We ran DFT (r2SCAN) on a Zn atom (bonded to 4 O; 2.94 Å from the defect) at interstitial H (charge -1; as H on metal; nearest metals Ga at 1.7 Å, Ga at 2.0 Å, Ga at 2.5 Å, Zn at 2.9 Å and Ga at 3.1 Å) in a-GaZnO (Ga:Zn = 5:1) (remark: not checked against measurements; a learned potential made the glass; usually not the lowest form at this charge; without the cell's charged background, about 0.2 eV higher per unit of positive charge; with the core hole its sign may differ) and found that its Zn 1s binding energy shift in the initial-state approximation, relative to the Zn mean in the pristine film is 0.24 eV and its change in the atom's initial-state Zn 1s binding energy on introducing the defect is -0.15 eV.
When a Zn atom (bonded to 3 O and 1 H; to 4 O without the defect; 1.72 Å from the defect) at an O vacancy holding one H (charge +1; as H on metal; the missing O was bonded to 1 In and 3 Zn; nearest metals Zn at 2.0 Å, Zn at 2.0 Å, In at 2.4 Å, Zn at 2.4 Å and Zn at 3.2 Å) in a-InZnO (In:Zn = 1:3) is calculated with DFT (r2SCAN) (remark: not checked against measurements; a learned potential made the glass; without the cell's charged background, about 0.2 eV higher per unit of positive charge; with the core hole its sign may differ), the Zn 1s binding energy shift in the initial-state approximation, relative to the Zn mean in the pristine film is 0.41 eV and the change in the atom's initial-state Zn 1s binding energy on introducing the defect is 0.56 eV.
When a Zn atom (bonded to 4 O and 1 H; to 4 O without the defect; 1.73 Å from the defect) at interstitial H (charge -1; as H on metal; nearest metals Zn at 1.6 Å, Zn at 1.7 Å, Zn at 2.9 Å, Ga at 3.2 Å and In at 3.5 Å) in amorphous In-Ga-Zn oxide (In:Ga:Zn = 1:1:4) is calculated with DFT (r2SCAN) (remark: not checked against measurements; a learned potential made the glass; usually not the lowest form at this charge; includes a lasting rearrangement of the glass; without the cell's charged background, about 0.2 eV higher per unit of positive charge; with the core hole its sign may differ), the Zn 1s binding energy shift in the initial-state approximation, relative to the Zn mean in the pristine film is 0.21 eV and the change in the atom's initial-state Zn 1s binding energy on introducing the defect is -0.09 eV.
We ran DFT (r2SCAN) on a Zn atom (bonded to 4 O and 1 H; to 5 O without the defect; 1.90 Å from the defect) at an O vacancy holding one H (charge +1; as H on metal; the missing O was bonded to 2 In and 2 Zn; nearest metals Zn at 2.0 Å, In at 2.3 Å, Zn at 2.4 Å, In at 2.5 Å and Zn at 2.9 Å) in In-Ga-Zn oxide (amorphous, 5:1:6 metal atomic ratio) (remark: not checked against measurements; a learned potential made the glass; without the cell's charged background, about 0.2 eV higher per unit of positive charge; with the core hole its sign may differ) and found that its Zn 1s binding energy shift in the initial-state approximation, relative to the Zn mean in the pristine film is 0.48 eV and its change in the atom's initial-state Zn 1s binding energy on introducing the defect is 0.68 eV.